Calculated properties

Crystal & Symmetry & Functional & Highest long-lived on-site d-electron moment in the paramagnetic (PM) phase [Bohr magnetons] & Maximum instantaneous local moment of a d shell [Bohr magnetons] & Quasiparticle mass renormalization \\
\hline
TiNbV4 & F-43m & PBEsol+DMFT & 0.303 & 1.914 & 1.252 \\